{"formula": "barium magnesium carbonate", "sg": "R-3m", "case": "temperature: 1620", "xc": "PET-MAD corrected by r²SCAN", "max(αa, αb, αc) − min(αa, αb, αc) for 300–1620 K (MD, DFT-corrected potential) [10⁻⁶/K]": 37.8}